Simulation summary

Within DFT (r2SCAN), the Ga–C complex (Ga(Si)–C(i)) in diamond cubic Si (charge -1, Cs symmetry, local vibrational mode: the 2nd highest of 3) is found to have a mode frequency (harmonic) of 807 cm-1, a harmonic frequency calculated in the 64-atom host supercell with one k-point of 775 cm-1, an ω_harm (¹²C → ¹³C at the defect's C) of 785 cm-1 and a harmonic wavenumber for ²⁸Si → ³⁰Si substitution at a site 1.75 Å from the C atom of the defect of 801 cm-1.
The band of the scissor of CH2 bonded to two C (mixed with the antisymmetric deformation of CH3 bonded to C; one mode per cell) at the reacting site after the step O-H* + Si(nPr)Cl3 → O-Si(nPr)Cl2* + HCl on SiO2(101) (α-cristobalite, 4.9 single silanols/nm²) (1.6 nm² cell) was studied in DFT-PBEsol (remark: such values missed their lab check in r2SCAN+rVV10; the product may have lower forms), where its harmonic normal-mode frequency equals 1410 cm-1.
Within DFT-PBEsol, the band of the Si-O stretch of O bonded to two Hf and Si (mixed with the skeletal bend at Si bonded to three C and O; one mode per cell) at the reacting site after the step O-H* + SiMe3(NMe2) → O-SiMe3* + HNMe2 on hydroxylated monoclinic HfO2(-111) with terminal and bridging OH densities of 2.3 and 2.3 nm⁻² respectively (1.3 nm² cell) (remark: such values missed their lab check in r2SCAN+rVV10; the product may have lower forms) is found to have a harmonic normal-mode frequency of 870 cm-1.